formula & space group & case & functional & calculated bandgap [eV] \\
\hline
AlIn2Zr3 & P4/mmm, No. 123 & (110) facet, 4.4 Å film & r²SCAN+SOC & 0.00 \\